Task: estimate the DFT (r2SCAN) result for the Mn-Fe-Co compound MnFeCo₂ (P4/nmm, tetragonal).
Answer: volume 11.8 Å³ per atom

Q: What does DFT (r2SCAN) give for CsPr₅Ru₉Ir₃Si₁₀Sb₂ (Pmm2, orthorhombic)?
A: The volume is 19.2 Å³ per atom.